According to PBEsol+D3(BJ), RbBaBr3 in Pmmn has an enthalpy of formation of -2.47 eV per atom.